Formula; Case; Functional; Remark; Zinc 2p3/2 core-electron binding energy shift (ΔCEBE) from the same level in the substrate [eV]
bare amorphous InGaZnO4; "surface Zn atom (bonded to 3 O, and to O of the adsorbate; 1.6 Å below the adsorbate-free surface's top heavy atom) beside intact adsorbed CoCp(CO)2, coverage 0.86 per nm²"; PBEsol ΔSCF on r2SCAN+rVV10 geometries; "its lab check passed, but had no case like this; one small patch, and a learned potential made the glass; a bond of the surface opens"; 0.24